First-principles data

delafossite ScAgO2 [R-3m]; HSE; calculated lowest direct bandgap: 4.164 eV